With DFT (r2SCAN), we obtain for a Ga atom (bonded to 6 O; to 5 O without the defect; 2.66 Å from the defect) at interstitial H (charge -1; as a hydroxyl; nearest metals Ga at 2.7 Å, Ga at 2.7 Å, In at 2.8 Å, In at 2.8 Å and Ga at 3.2 Å) in amorphous In-Ga oxide (In:Ga = 3:1) (remark: not checked against measurements; a learned potential made the glass; metals trap two of the electrons, and in HSE06 such forms are almost never as stable as charge +1; includes a lasting rearrangement of the glass; without the cell's charged background, about 0.2 eV higher per unit of positive charge; with the core hole its sign may differ) an initial-state Ga 1s binding-energy shift (relative to its element's mean in the defect-free film) of -0.28 eV and an initial-state Ga 1s binding-energy shift (relative to the same atom without the defect) of -0.48 eV. With DFT (r2SCAN), we obtain for a Ga atom (bonded to 5 O; 3.65 Å from the defect) at interstitial H (charge -1; as a hydroxyl; nearest metals Ga at 2.4 Å, Ga at 2.5 Å, In at 2.5 Å, Ga at 3.3 Å and Ga at 3.5 Å) in a-InGaZnO (In:Ga:Zn = 1:4:1) (remark: not checked against measurements; a learned potential made the glass; the structure isn't a minimum in HSE06; metals trap two of the electrons, and in HSE06 such forms are almost never as stable as charge +1; includes a lasting rearrangement of the glass; without the cell's charged background, about 0.2 eV higher per unit of positive charge; with the core hole its sign may differ) an initial-state Ga 1s binding-energy shift (relative to its element's mean in the defect-free film) of 0.08 eV and an initial-state Ga 1s binding-energy shift (relative to the same atom without the defect) of 0.12 eV. With DFT (r2SCAN), we obtain for a Ga atom (bonded to 4 O; 2.76 Å from the defect) at interstitial H (charge +1; as a hydroxyl; nearest metals Ga at 2.6 Å, Ga at 2.6 Å, In at 2.7 Å, Zn at 2.8 Å and Ga at 2.8 Å) in a-InGaZnO (In:Ga:Zn = 2:3:1) (remark: not checked against measurements; a learned potential made the glass; includes a lasting rearrangement of the glass; without the cell's charged background, about 0.2 eV higher per unit of positive charge; with the core hole its sign may differ) an initial-state Ga 1s binding-energy shift (relative to its element's mean in the defect-free film) of -0.11 eV and an initial-state Ga 1s binding-energy shift (relative to the same atom without the defect) of 0.11 eV. Calculations on a Ga atom (with a share of the trapped electrons; neighbours O at 1.90, 1.96 and 1.97 Å; nearest metal Ga at 2.73 Å; 1.25 Å from the defect) at an O vacancy (charge 0; the missing O was bonded to 4 Ga; nearest metals Ga at 1.2 Å, Ga at 1.7 Å, Ga at 2.2 Å, Ga at 2.5 Å and Ga at 3.5 Å) in amorphous Ga2O3 with DFT (r2SCAN) (remark: not checked against measurements; a learned potential made the glass; with the core hole its sign may differ) yield an initial-state Ga 1s binding-energy shift (relative to its element's mean in the defect-free film) of 0.00 eV and an initial-state Ga 1s binding-energy shift (relative to the same atom without the defect) of -0.04 eV. With DFT (r2SCAN), we obtain for a Ga atom (bonded to 4 O; to 5 O without the defect; 2.31 Å from the defect) at an O vacancy holding one H (charge +1; as H on metal; the missing O was bonded to 2 Ga and 2 Zn; nearest metals Zn at 1.7 Å, Ga at 1.9 Å, Ga at 2.3 Å, Zn at 2.4 Å and Ga at 3.4 Å) in amorphous In-Ga-Zn oxide (In:Ga:Zn = 1:3:2) (remark: not checked against measurements; a learned potential made the glass; without the cell's charged background, about 0.2 eV higher per unit of positive charge; with the core hole its sign may differ) an initial-state Ga 1s binding-energy shift (relative to its element's mean in the defect-free film) of 0.25 eV and an initial-state Ga 1s binding-energy shift (relative to the same atom without the defect) of 0.24 eV. With DFT (r2SCAN), we obtain for a Ga atom (bonded to 4 O; 2.89 Å from the defect) at interstitial H (charge +1; as a hydroxyl; nearest metals Zn at 2.4 Å, Zn at 2.4 Å, Zn at 2.7 Å, In at 2.8 Å and Ga at 2.9 Å) in amorphous InGaZnO$_4$ with a low mass density of 5.24 g cm⁻³ (remark: not checked against measurements; a learned potential made the glass; includes a lasting rearrangement of the glass; without the cell's charged background, about 0.2 eV higher per unit of positive charge; with the core hole its sign may differ) an initial-state Ga 1s binding-energy shift (relative to its element's mean in the defect-free film) of -0.06 eV and an initial-state Ga 1s binding-energy shift (relative to the same atom without the defect) of 0.19 eV. Calculations on a Ga atom (bonded to 4 O; 3.51 Å from the defect) at interstitial H (charge -1; as a hydroxyl; nearest metals Zn at 2.3 Å, Ga at 2.5 Å, Ga at 3.1 Å, Zn at 3.4 Å and Ga at 3.4 Å) in a-Ga-Zn-O (cation ratio Ga:Zn = 2:1) with DFT (r2SCAN) (remark: not checked against measurements; a learned potential made the glass; metals trap two of the electrons; without the cell's charged background, about 0.2 eV higher per unit of positive charge; with the core hole its sign may differ) yield an initial-state Ga 1s binding-energy shift (relative to its element's mean in the defect-free film) of -0.49 eV and an initial-state Ga 1s binding-energy shift (relative to the same atom without the defect) of -0.13 eV. With DFT (r2SCAN), we obtain for a Ga atom (bonded to 5 O; 3.98 Å from the defect) at an O vacancy (charge 0; the missing O was bonded to 3 In and 1 Ga; nearest metals In at 2.0 Å, In at 2.1 Å, In at 2.1 Å, Ga at 2.3 Å and Ga at 4.0 Å) in a-In-Ga-O (cation ratio In:Ga = 2:1) (remark: not checked against measurements; a learned potential made the glass; it may ionize in a larger cell; with the core hole its sign may differ) an initial-state Ga 1s binding-energy shift (relative to its element's mean in the defect-free film) of -0.13 eV and an initial-state Ga 1s binding-energy shift (relative to the same atom without the defect) of 0.05 eV. Calculations on a Ga atom (neighbours O at 1.87, 1.87, 1.89, 2.01 and 2.16 Å; nearest metal Zn at 2.83 Å; 2.48 Å from the defect) at an O vacancy (charge +2; the missing O was bonded to 2 Ga and 1 Zn; nearest metals Ga at 2.5 Å, Zn at 2.7 Å, Ga at 2.7 Å, Ga at 2.9 Å and Ga at 3.1 Å) in amorphous In-Ga-Zn oxide (In:Ga:Zn = 1:2:1) with DFT (r2SCAN) (remark: not checked against measurements; a learned potential made the glass; without the cell's charged background, about 0.2 eV higher per unit of positive charge; with the core hole its sign may differ) yield an initial-state Ga 1s binding-energy shift (relative to its element's mean in the defect-free film) of 0.74 eV and an initial-state Ga 1s binding-energy shift (relative to the same atom without the defect) of 0.67 eV. With DFT (r2SCAN), we obtain for a Ga atom (bonded to 5 O; to 4 O without the defect; 3.20 Å from the defect) at an O vacancy (charge +2; the missing O was bonded to 1 In and 2 Ga; nearest metals Ga at 1.8 Å, In at 1.9 Å, Ga at 2.9 Å, Ga at 3.2 Å and In at 3.7 Å) in amorphous In-Ga oxide (In:Ga = 1:1) (remark: not checked against measurements; a learned potential made the glass; without the cell's charged background, about 0.2 eV higher per unit of positive charge; with the core hole its sign may differ) an initial-state Ga 1s binding-energy shift (relative to its element's mean in the defect-free film) of -0.06 eV and an initial-state Ga 1s binding-energy shift (relative to the same atom without the defect) of -0.03 eV. Calculations on a Ga atom (bonded to 4 O; 3.03 Å from the defect) at an O vacancy (charge 0; the missing O was bonded to 2 In and 1 Ga; nearest metals In at 1.6 Å, Ga at 1.8 Å, In at 2.7 Å, Ga at 3.0 Å and Ga at 3.3 Å) in a-In-Ga-O (cation ratio In:Ga = 1:2) with DFT (r2SCAN) (remark: not checked against measurements; a learned potential made the glass; with the core hole its sign may differ) yield an initial-state Ga 1s binding-energy shift (relative to its element's mean in the defect-free film) of -0.06 eV and an initial-state Ga 1s binding-energy shift (relative to the same atom without the defect) of 0.09 eV. Calculations on a Ga atom (neighbours O at 1.81, 1.82, 1.82 and 1.90 Å; nearest metal Ga at 2.67 Å; 2.28 Å from the defect) at interstitial H (charge +1; as a hydroxyl; nearest metals Ga at 2.3 Å, In at 2.6 Å, Ga at 2.7 Å, In at 2.9 Å and In at 2.9 Å) in a-In-Ga-O (cation ratio In:Ga = 1:5) with DFT (r2SCAN) (remark: not checked against measurements; a learned potential made the glass; without the cell's charged background, about 0.2 eV higher per unit of positive charge; with the core hole its sign may differ) yield an initial-state Ga 1s binding-energy shift (relative to its element's mean in the defect-free film) of 0.28 eV and an initial-state Ga 1s binding-energy shift (relative to the same atom without the defect) of 0.52 eV.